Iron substituting for platinum in L12 TiPt3 (Pm-3m, no. 221) (1 of 24 replaced) was studied in PET-OMat-S (machine-learned potential), where its substitutional energy equals 0.58 eV.